Relaxed structures from a DFT study of Ta at the Σ5 (310)[001] symmetric tilt grain boundary in fcc Ir

They can include metastable forms and reference structures, such as a clean host or a free molecule. Learned potentials proposed many of the starting structures, and made any amorphous part.

A periodic cell (Ir175Ta), relaxed in r2SCAN with the first 24 atoms held:
176
Lattice="7.69 6.0794 0 -7.69 6.0794 0 0 0 27.5599" pbc="T T T"
Ir -0.961 2.527 0.591
Ir 2.884 2.526 0.591
Ir -0.961 8.606 0.591
Ir 2.884 8.606 0.591
Ir -6.729 6.672 1.089
Ir -2.884 6.672 1.089
Ir 0.961 6.672 1.089
Ir 4.806 6.672 1.089
Ir -4.806 4.866 1.811
Ir -0.961 4.866 1.811
Ir 2.884 4.866 1.811
Ir -0.961 10.945 1.811
Ir -0.961 1.826 25.749
Ir -4.806 7.905 25.749
Ir -0.961 7.905 25.749
Ir 2.884 7.905 25.749
Ir -2.884 3.633 26.471
Ir 0.961 3.632 26.471
Ir -2.884 9.712 26.471
Ir 0.961 9.712 26.471
Ir -4.806 5.566 26.968
Ir -0.961 5.566 26.968
Ir 2.884 5.566 26.968
Ir 6.729 5.566 26.968
Ir -2.883 3.021 2.312
Ir 0.962 3.021 2.311
Ir -2.883 9.099 2.313
Ir 0.963 9.101 2.311
Ir -0.963 1.225 2.911
Ir -4.806 7.306 2.911
Ir -0.962 7.306 2.911
Ir 2.885 7.305 2.912
Ir -6.731 5.455 3.537
Ir -2.885 5.454 3.538
Ir 0.96 5.456 3.536
Ir 4.804 5.452 3.541
Ir -0.963 3.643 4.184
Ir 2.88 3.643 4.182
Ir -0.961 9.722 4.182
Ir 2.881 9.722 4.184
Ir 0.96 1.832 4.75
Ir -2.885 7.913 4.751
Ir 0.96 7.911 4.751
Ir 4.805 7.914 4.752
Ir -4.807 6.082 5.354
Ir -0.963 6.082 5.354
Ir 2.884 6.082 5.352
Ir 6.726 6.082 5.352
Ir -2.886 4.266 5.974
Ir 0.959 4.267 5.973
Ir 4.804 4.269 5.982
Ir 0.96 10.347 5.973
Ir -0.962 2.428 6.6
Ir 2.883 2.427 6.596
Ir -0.965 8.507 6.597
Ir 2.881 8.507 6.6
Ir -6.73 6.714 7.165
Ir -2.886 6.71 7.172
Ir 0.957 6.714 7.164
Ir 4.804 6.714 7.169
Ir -4.809 4.874 7.799
Ir -0.962 4.874 7.799
Ir 2.877 4.874 7.796
Ir -0.959 10.953 7.796
Ir -2.887 3.059 8.415
Ir 0.961 3.051 8.416
Ir 0.955 9.131 8.416
Ir -2.887 9.158 8.391
Ir -0.964 1.227 9.016
Ir -4.808 7.308 9.019
Ir -0.965 7.308 9.021
Ir 2.88 7.305 9.016
Ir -6.747 5.493 9.566
Ir -2.886 5.497 9.594
Ir 0.976 5.492 9.566
Ir 4.804 5.495 9.594
Ir -0.965 3.682 10.232
Ir 2.872 3.682 10.239
Ir -0.956 9.761 10.239
Ir 2.882 9.762 10.232
Ir -2.888 7.92 10.847
Ir 4.802 7.875 10.845
Ir 0.961 1.838 10.861
Ir 0.954 7.917 10.861
Ir -4.798 6.111 11.473
Ir -0.981 6.111 11.474
Ir 2.868 6.12 11.465
Ir 6.735 6.12 11.465
Ir -2.888 4.265 11.943
Ir 0.924 4.29 11.968
Ir 4.8 4.262 11.97
Ir 0.989 10.369 11.968
Ir -0.97 2.46 12.674
Ir 2.883 2.473 12.666
Ir 2.884 8.539 12.674
Ir -0.97 8.553 12.667
Ir -6.721 6.621 13.19
Ta -2.889 6.648 13.229
Ir 0.946 6.621 13.19
Ir 4.803 6.598 13.185
Ir 0.959 3.526 14.369
Ir -2.884 3.569 14.359
Ir -2.885 9.563 14.371
Ir 0.961 9.605 14.37
Ir 2.884 5.441 14.858
Ir 6.723 5.442 14.858
Ir -4.822 5.453 14.901
Ir -0.951 5.453 14.901
Ir 0.952 1.187 15.604
Ir 0.962 7.266 15.604
Ir 4.802 7.27 15.588
Ir -2.887 7.232 15.662
Ir -0.968 3.03 16.097
Ir 2.88 3.027 16.102
Ir -0.964 9.107 16.102
Ir 2.885 9.11 16.097
Ir -2.887 4.826 16.711
Ir 0.979 4.826 16.714
Ir 4.803 4.824 16.687
Ir 0.938 10.906 16.713
Ir -4.829 6.679 17.34
Ir -0.943 6.679 17.341
Ir 2.886 6.685 17.321
Ir 6.721 6.684 17.322
Ir -2.884 2.414 17.973
Ir 0.957 2.416 17.975
Ir -2.885 8.52 18.007
Ir 0.964 8.496 17.975
Ir -4.81 4.231 18.542
Ir -0.962 4.231 18.542
Ir 2.88 4.233 18.538
Ir -0.963 10.312 18.539
Ir -2.886 6.07 19.149
Ir 4.803 6.062 19.145
Ir -6.74 6.063 19.153
Ir 0.967 6.063 19.153
Ir -0.964 1.8 19.761
Ir -4.811 7.881 19.769
Ir -0.959 7.881 19.77
Ir 2.885 7.88 19.762
Ir -2.886 3.646 20.388
Ir 0.959 3.643 20.393
Ir -2.885 9.726 20.388
Ir 0.96 9.723 20.392
Ir -4.808 5.442 20.96
Ir -0.961 5.442 20.961
Ir 2.885 5.439 20.964
Ir 6.726 5.439 20.964
Ir 0.958 1.205 21.588
Ir -2.886 7.285 21.589
Ir 0.961 7.284 21.588
Ir 4.804 7.284 21.584
Ir -0.962 3.022 22.204
Ir 2.882 3.023 22.211
Ir -0.959 9.103 22.211
Ir 2.884 9.101 22.204
Ir -2.884 4.854 22.807
Ir 0.961 4.855 22.809
Ir 4.806 4.853 22.808
Ir 0.961 10.934 22.809
Ir -4.808 6.668 23.376
Ir -0.963 6.668 23.376
Ir 2.884 6.667 23.377
Ir 6.725 6.667 23.377
Ir -2.884 2.402 24.02
Ir 0.96 2.402 24.023
Ir -2.884 8.482 24.023
Ir 0.962 8.482 24.022
Ir -4.805 4.257 24.648
Ir -0.961 4.256 24.647
Ir 2.885 4.258 24.649
Ir -0.961 10.337 24.649
Ir -6.727 6.052 25.246
Ir -2.883 6.053 25.246
Ir 0.962 6.052 25.247
Ir 4.807 6.055 25.25

A slab (Ir175Ta), relaxed in r2SCAN with the first 24 atoms held:
176
Lattice="7.69 6.0794 0 -7.69 6.0794 0 0 0 39.18" pbc="T T F"
Ir -0.961 1.838 17.777
Ir -4.806 7.916 17.777
Ir -0.96 7.917 17.777
Ir 2.884 7.917 17.777
Ir -2.883 3.642 18.5
Ir 0.962 3.641 18.5
Ir -2.883 9.721 18.5
Ir 0.962 9.721 18.5
Ir -4.806 5.579 18.999
Ir -0.961 5.579 18.999
Ir 2.884 5.579 18.999
Ir 6.73 5.579 18.999
Ir -0.961 2.539 20.18
Ir 2.884 2.539 20.18
Ir -0.96 8.618 20.18
Ir 2.884 8.618 20.18
Ir -6.728 6.681 20.678
Ir -2.883 6.681 20.678
Ir 0.962 6.681 20.678
Ir 4.807 6.681 20.678
Ir -4.806 4.878 21.401
Ir -0.961 4.878 21.401
Ir 2.884 4.877 21.401
Ir -0.96 10.957 21.401
Ir -2.888 3.671 6.492
Ir 0.957 3.671 6.492
Ir -2.888 9.751 6.492
Ir 0.957 9.751 6.492
Ir -4.81 5.445 7.03
Ir -0.965 5.444 7.03
Ir 2.88 5.444 7.03
Ir 6.725 5.445 7.03
Ir 0.959 1.213 7.56
Ir -2.886 7.292 7.56
Ir 0.959 7.292 7.559
Ir 4.804 7.292 7.56
Ir -0.965 3.025 8.089
Ir 2.88 3.025 8.089
Ir -0.965 9.105 8.089
Ir 2.88 9.105 8.089
Ir -2.885 4.899 8.761
Ir 0.96 4.899 8.761
Ir 4.805 4.899 8.761
Ir 0.96 10.978 8.761
Ir -4.807 6.736 9.356
Ir -0.962 6.736 9.356
Ir 2.883 6.736 9.356
Ir 6.728 6.736 9.356
Ir -2.885 2.439 9.961
Ir 0.96 2.439 9.961
Ir -2.885 8.519 9.961
Ir 0.96 8.519 9.961
Ir -4.807 4.262 10.564
Ir -0.962 4.262 10.564
Ir 2.883 4.262 10.564
Ir -0.962 10.341 10.564
Ir -6.73 6.092 11.167
Ir -2.885 6.092 11.167
Ir 0.96 6.092 11.167
Ir 4.805 6.092 11.167
Ir -0.963 1.833 11.796
Ir -4.808 7.912 11.796
Ir -0.963 7.912 11.796
Ir 2.882 7.912 11.796
Ir -2.885 3.655 12.394
Ir 0.96 3.655 12.394
Ir -2.885 9.734 12.394
Ir 0.96 9.734 12.394
Ir -4.806 5.466 12.984
Ir -0.961 5.466 12.984
Ir 2.883 5.466 12.984
Ir 6.729 5.466 12.984
Ir 0.96 1.229 13.616
Ir -2.884 7.309 13.616
Ir 0.96 7.309 13.616
Ir 4.805 7.309 13.616
Ir -0.962 3.044 14.23
Ir 2.883 3.044 14.231
Ir -0.962 9.123 14.231
Ir 2.883 9.123 14.23
Ir -2.885 4.872 14.827
Ir 0.96 4.872 14.827
Ir 4.805 4.872 14.827
Ir 0.96 10.951 14.827
Ir -4.806 6.685 15.398
Ir -0.961 6.685 15.398
Ir 2.884 6.685 15.398
Ir 6.729 6.685 15.398
Ir -2.884 2.422 16.051
Ir 0.961 2.422 16.051
Ir -2.884 8.502 16.052
Ir 0.961 8.502 16.051
Ir -4.806 4.273 16.672
Ir -0.96 4.273 16.672
Ir 2.885 4.273 16.672
Ir -0.96 10.352 16.672
Ir -6.728 6.066 17.275
Ir -2.884 6.066 17.275
Ir 0.961 6.066 17.275
Ir 4.806 6.066 17.275
Ir -2.883 3.027 21.905
Ir 0.961 3.027 21.905
Ir -2.885 9.106 21.902
Ir 0.963 9.106 21.902
Ir -0.961 1.236 22.508
Ir -4.806 7.313 22.503
Ir -0.961 7.314 22.506
Ir 2.884 7.313 22.503
Ir -6.729 5.463 23.125
Ir -2.884 5.464 23.128
Ir 0.961 5.463 23.127
Ir 4.807 5.463 23.125
Ir -0.962 3.646 23.78
Ir 2.884 3.645 23.78
Ir -0.961 9.726 23.781
Ir 2.883 9.725 23.78
Ir 0.962 1.833 24.352
Ir -2.885 7.912 24.351
Ir 0.96 7.912 24.352
Ir 4.803 7.912 24.351
Ir -4.805 6.084 24.946
Ir 2.881 6.083 24.945
Ir 6.728 6.084 24.946
Ir -0.962 6.083 24.95
Ir -2.884 4.27 25.563
Ir 0.961 4.271 25.563
Ir 4.801 4.269 25.566
Ir 0.964 10.349 25.567
Ir -0.961 2.426 26.195
Ir 2.889 2.422 26.196
Ir -0.961 8.522 26.173
Ir 2.879 8.501 26.196
Ir -6.726 6.695 26.782
Ir -2.879 6.696 26.791
Ir 0.955 6.697 26.791
Ir 4.8 6.695 26.781
Ir -4.819 4.869 27.373
Ir -0.962 4.87 27.387
Ir 2.894 4.869 27.374
Ir -0.962 10.954 27.388
Ir -2.885 3.049 28.007
Ir 0.96 3.05 28.007
Ir -2.878 9.125 28.018
Ir 0.953 9.126 28.017
Ir -0.962 1.2 28.6
Ir -4.804 7.305 28.621
Ir -0.961 7.285 28.629
Ir 2.88 7.306 28.621
Ir -6.724 5.473 29.22
Ir -2.876 5.479 29.217
Ir 0.952 5.478 29.217
Ir 4.8 5.473 29.22
Ir -0.962 3.7 29.831
Ir 2.868 3.702 29.808
Ir -0.962 9.769 29.842
Ir 2.898 9.781 29.809
Ir 0.959 1.861 30.41
Ir -2.869 7.931 30.429
Ir 0.943 7.93 30.43
Ir 4.804 7.941 30.411
Ir -4.789 6.054 31.105
Ir 2.862 6.055 31.104
Ir 6.725 6.074 31.081
Ta -0.964 6.099 31.172
Ir -2.901 4.241 31.625
Ir 0.973 4.242 31.625
Ir 4.786 4.259 31.62
Ir 0.978 10.339 31.621
Ir -0.964 2.416 32.145
Ir 2.889 2.408 32.143
Ir 2.873 8.487 32.144
Ir -0.963 8.539 32.19
Ir -6.727 6.713 32.678
Ir -2.869 6.698 32.732
Ir 0.942 6.696 32.733
Ir 4.798 6.713 32.678

A slab (Ir175Ta), relaxed in r2SCAN with the first 24 atoms held:
176
Lattice="7.69 6.0794 0 -7.69 6.0794 0 0 0 39.18" pbc="T T F"
Ir -0.961 1.838 17.777
Ir -4.806 7.916 17.777
Ir -0.96 7.917 17.777
Ir 2.884 7.917 17.777
Ir -2.883 3.642 18.5
Ir 0.962 3.641 18.5
Ir -2.883 9.721 18.5
Ir 0.962 9.721 18.5
Ir -4.806 5.579 18.999
Ir -0.961 5.579 18.999
Ir 2.884 5.579 18.999
Ir 6.73 5.579 18.999
Ir -0.961 2.539 20.18
Ir 2.884 2.539 20.18
Ir -0.96 8.618 20.18
Ir 2.884 8.618 20.18
Ir -6.728 6.681 20.678
Ir -2.883 6.681 20.678
Ir 0.962 6.681 20.678
Ir 4.807 6.681 20.678
Ir -4.806 4.878 21.401
Ir -0.961 4.878 21.401
Ir 2.884 4.877 21.401
Ir -0.96 10.957 21.401
Ir -2.887 3.671 6.491
Ir 0.958 3.671 6.491
Ir -2.888 9.751 6.491
Ir 0.957 9.751 6.491
Ir -4.81 5.444 7.03
Ir -0.965 5.444 7.03
Ir 2.88 5.444 7.03
Ir 6.725 5.444 7.03
Ir 0.959 1.213 7.559
Ir -2.886 7.292 7.559
Ir 0.959 7.292 7.559
Ir 4.804 7.292 7.559
Ir -0.964 3.025 8.089
Ir 2.881 3.025 8.089
Ir -0.965 9.105 8.089
Ir 2.88 9.105 8.089
Ir -2.885 4.899 8.761
Ir 0.96 4.899 8.761
Ir 4.805 4.899 8.761
Ir 0.96 10.978 8.761
Ir -4.807 6.736 9.356
Ir -0.962 6.736 9.356
Ir 2.883 6.736 9.356
Ir 6.728 6.736 9.356
Ir -2.885 2.439 9.961
Ir 0.96 2.439 9.961
Ir -2.885 8.519 9.961
Ir 0.961 8.519 9.961
Ir -4.807 4.262 10.563
Ir -0.962 4.262 10.564
Ir 2.883 4.262 10.564
Ir -0.962 10.341 10.564
Ir -6.73 6.092 11.167
Ir -2.885 6.092 11.167
Ir 0.96 6.092 11.167
Ir 4.805 6.092 11.167
Ir -0.963 1.833 11.796
Ir -4.808 7.912 11.796
Ir -0.963 7.912 11.796
Ir 2.882 7.912 11.796
Ir -2.885 3.655 12.394
Ir 0.96 3.655 12.394
Ir -2.885 9.734 12.394
Ir 0.96 9.734 12.394
Ir -4.806 5.466 12.984
Ir -0.961 5.466 12.984
Ir 2.884 5.466 12.984
Ir 6.729 5.466 12.984
Ir 0.961 1.229 13.616
Ir -2.884 7.309 13.616
Ir 0.961 7.309 13.616
Ir 4.805 7.309 13.616
Ir -0.962 3.044 14.23
Ir 2.883 3.044 14.23
Ir -0.962 9.123 14.23
Ir 2.883 9.123 14.23
Ir -2.885 4.872 14.827
Ir 0.96 4.872 14.827
Ir 4.805 4.872 14.827
Ir 0.96 10.951 14.827
Ir -4.806 6.686 15.398
Ir -0.961 6.685 15.398
Ir 2.884 6.685 15.398
Ir 6.729 6.685 15.398
Ir -2.884 2.422 16.051
Ir 0.961 2.422 16.051
Ir -2.884 8.502 16.051
Ir 0.961 8.502 16.051
Ir -4.805 4.273 16.672
Ir -0.96 4.273 16.672
Ir 2.885 4.273 16.672
Ir -0.961 10.353 16.672
Ir -6.729 6.066 17.275
Ir -2.884 6.066 17.275
Ir 0.961 6.066 17.275
Ir 4.806 6.066 17.275
Ir -2.884 3.028 21.904
Ir 0.961 3.027 21.901
Ir -2.884 9.106 21.905
Ir 0.961 9.107 21.902
Ir -0.962 1.233 22.505
Ir -4.807 7.314 22.506
Ir -0.959 7.314 22.506
Ir 2.886 7.312 22.505
Ir -6.729 5.461 23.126
Ir -2.884 5.462 23.126
Ir 0.961 5.461 23.126
Ir 4.806 5.462 23.136
Ir -0.96 3.647 23.78
Ir 2.883 3.646 23.78
Ir -0.961 9.726 23.781
Ir 2.883 9.726 23.779
Ir 0.96 1.833 24.348
Ir 0.96 7.912 24.348
Ir -2.884 7.912 24.352
Ir 4.805 7.913 24.35
Ir -4.806 6.086 24.951
Ir -0.962 6.086 24.951
Ir 2.879 6.084 24.951
Ir 6.731 6.085 24.951
Ir -2.885 4.274 25.562
Ir 0.962 4.265 25.564
Ir 4.806 4.278 25.552
Ir 0.96 10.344 25.564
Ir -0.962 2.429 26.192
Ir 2.882 2.427 26.2
Ir -0.959 8.505 26.2
Ir 2.884 8.508 26.191
Ir -6.746 6.694 26.767
Ir -2.884 6.699 26.788
Ir 0.977 6.694 26.768
Ir 4.805 6.692 26.787
Ir -4.804 4.874 27.383
Ir -0.966 4.874 27.382
Ir 2.877 4.87 27.39
Ir -0.956 10.95 27.39
Ir -2.885 3.037 28
Ir 0.962 3.057 28.017
Ir -2.885 9.127 28.004
Ir 0.958 9.136 28.016
Ir -0.958 1.22 28.617
Ir -4.802 7.303 28.618
Ir -0.967 7.304 28.621
Ir 2.877 7.299 28.616
Ir -6.705 5.5 29.211
Ir -2.886 5.489 29.237
Ir 0.935 5.498 29.211
Ir 4.806 5.474 29.219
Ir -0.953 3.698 29.82
Ir 2.9 3.69 29.832
Ir -0.978 9.769 29.832
Ir 2.873 9.776 29.821
Ir 0.968 1.857 30.428
Ir 0.951 7.938 30.428
Ir 4.804 7.946 30.407
Ta -2.886 7.93 30.505
Ir -4.809 6.061 31.092
Ir -0.962 6.059 31.094
Ir 2.894 6.065 31.083
Ir 6.714 6.065 31.085
Ir 0.981 4.246 31.63
Ir -2.886 4.256 31.611
Ir 4.806 4.288 31.618
Ir 0.936 10.325 31.631
Ir -0.957 2.412 32.145
Ir 2.875 8.492 32.146
Ir 2.861 2.402 32.181
Ir -0.945 8.481 32.181
Ir -6.748 6.674 32.692
Ir -2.886 6.71 32.74
Ir 0.978 6.674 32.692
Ir 4.802 6.796 32.712

A slab (Ir175Ta), relaxed in r2SCAN with the first 24 atoms held:
176
Lattice="7.69 6.0794 0 -7.69 6.0794 0 0 0 39.18" pbc="T T F"
Ir -0.961 1.838 17.777
Ir -4.806 7.916 17.777
Ir -0.96 7.917 17.777
Ir 2.884 7.917 17.777
Ir -2.883 3.642 18.5
Ir 0.962 3.641 18.5
Ir -2.883 9.721 18.5
Ir 0.962 9.721 18.5
Ir -4.806 5.579 18.999
Ir -0.961 5.579 18.999
Ir 2.884 5.579 18.999
Ir 6.73 5.579 18.999
Ir -0.961 2.539 20.18
Ir 2.884 2.539 20.18
Ir -0.96 8.618 20.18
Ir 2.884 8.618 20.18
Ir -6.728 6.681 20.678
Ir -2.883 6.681 20.678
Ir 0.962 6.681 20.678
Ir 4.807 6.681 20.678
Ir -4.806 4.878 21.401
Ir -0.961 4.878 21.401
Ir 2.884 4.877 21.401
Ir -0.96 10.957 21.401
Ir -2.888 3.67 6.493
Ir 0.958 3.67 6.493
Ir 0.957 9.75 6.493
Ir -2.888 9.75 6.493
Ir -4.81 5.444 7.032
Ir -0.965 5.444 7.032
Ir 2.88 5.444 7.032
Ir 6.725 5.444 7.032
Ir 0.959 1.212 7.562
Ir -2.886 7.292 7.562
Ir 0.959 7.292 7.562
Ir 4.804 7.292 7.562
Ir -0.964 3.025 8.091
Ir 2.881 3.025 8.091
Ir -0.965 9.105 8.091
Ir 2.88 9.105 8.091
Ir -2.885 4.898 8.762
Ir 0.96 4.898 8.762
Ir 4.805 4.898 8.762
Ir 0.96 10.978 8.762
Ir -4.807 6.735 9.358
Ir -0.962 6.735 9.358
Ir 2.883 6.735 9.358
Ir 6.728 6.735 9.358
Ir -2.885 2.439 9.963
Ir 0.96 2.439 9.963
Ir -2.884 8.518 9.963
Ir 0.96 8.518 9.963
Ir -4.807 4.261 10.565
Ir -0.962 4.261 10.565
Ir 2.883 4.261 10.565
Ir -0.962 10.341 10.565
Ir -6.73 6.091 11.168
Ir -2.885 6.091 11.168
Ir 0.96 6.091 11.168
Ir 4.805 6.091 11.168
Ir -0.963 1.832 11.798
Ir -4.808 7.912 11.798
Ir -0.963 7.912 11.798
Ir 2.882 7.912 11.798
Ir -2.885 3.654 12.395
Ir 0.96 3.655 12.395
Ir -2.885 9.734 12.395
Ir 0.96 9.734 12.395
Ir -4.806 5.465 12.985
Ir -0.961 5.465 12.985
Ir 2.884 5.465 12.985
Ir 6.728 5.465 12.985
Ir 0.96 1.229 13.617
Ir -2.885 7.309 13.617
Ir 0.96 7.309 13.617
Ir 4.805 7.309 13.617
Ir -0.962 3.044 14.231
Ir 2.883 3.044 14.231
Ir -0.962 9.123 14.231
Ir 2.883 9.123 14.231
Ir -2.885 4.872 14.827
Ir 0.96 4.872 14.828
Ir 4.805 4.872 14.828
Ir 0.96 10.951 14.828
Ir -4.806 6.685 15.398
Ir -0.961 6.685 15.398
Ir 2.884 6.685 15.399
Ir 6.729 6.685 15.398
Ir -2.884 2.422 16.052
Ir 0.961 2.422 16.052
Ir -2.884 8.501 16.052
Ir 0.961 8.501 16.052
Ir -4.806 4.273 16.672
Ir -0.96 4.273 16.672
Ir 2.885 4.273 16.673
Ir -0.961 10.352 16.673
Ir -6.728 6.066 17.275
Ir -2.883 6.066 17.275
Ir 0.961 6.066 17.275
Ir 4.807 6.066 17.275
Ir -2.884 3.027 21.903
Ir 0.961 3.027 21.903
Ir -2.883 9.107 21.904
Ir 0.961 9.106 21.905
Ir -0.961 1.235 22.51
Ir -4.806 7.312 22.506
Ir -0.96 7.311 22.506
Ir 2.884 7.311 22.506
Ir -6.73 5.461 23.127
Ir -2.885 5.461 23.126
Ir 0.962 5.462 23.126
Ir 4.807 5.461 23.127
Ir -0.961 3.646 23.776
Ir 2.886 3.647 23.777
Ir -0.961 9.724 23.784
Ir 2.881 9.726 23.777
Ir 0.966 1.832 24.356
Ir -2.884 7.914 24.354
Ir 0.961 7.913 24.354
Ir 4.799 7.911 24.356
Ir -0.962 6.085 24.95
Ir 6.728 6.096 24.93
Ir -4.808 6.078 24.951
Ir 2.885 6.079 24.951
Ir -2.883 4.268 25.557
Ir 0.96 4.269 25.557
Ir 4.808 4.268 25.569
Ir 0.959 10.347 25.57
Ir -0.961 2.42 26.194
Ir 2.87 2.423 26.176
Ir -0.961 8.509 26.2
Ir 2.899 8.502 26.177
Ir -6.729 6.688 26.789
Ir -2.881 6.696 26.785
Ir 0.956 6.697 26.785
Ir 4.804 6.687 26.79
Ir -4.804 4.876 27.385
Ir -0.962 4.851 27.37
Ir 2.879 4.876 27.385
Ir -0.961 10.938 27.398
Ir -2.89 3.05 28.014
Ir 0.964 3.049 28.013
Ir -2.89 9.13 28.018
Ir 0.966 9.13 28.018
Ir -0.963 1.213 28.612
Ir -4.784 7.32 28.609
Ir -0.963 7.307 28.613
Ir 2.862 7.319 28.61
Ir -6.727 5.479 29.22
Ir -2.883 5.483 29.221
Ir 0.958 5.483 29.221
Ir 4.803 5.478 29.22
Ir -0.961 3.698 29.82
Ir 2.888 3.698 29.824
Ir 2.878 9.778 29.824
Ta -0.962 9.752 29.912
Ir 0.959 1.857 30.417
Ir -2.877 7.937 30.431
Ir 0.952 7.938 30.432
Ir 4.808 7.936 30.416
Ir -4.832 6.054 31.092
Ir -0.963 6.079 31.112
Ir 2.904 6.054 31.092
Ir 6.727 6.09 31.065
Ir -2.89 4.254 31.618
Ir 0.963 4.254 31.616
Ir 4.779 4.256 31.655
Ir 0.984 10.336 31.656
Ir 2.872 2.392 32.147
Ir 2.891 8.471 32.146
Ir -0.964 2.441 32.159
Ir -0.964 8.47 32.191
Ir -6.753 6.741 32.703
Ir -2.932 6.684 32.694
Ir 1.004 6.685 32.695
Ir 4.824 6.739 32.702
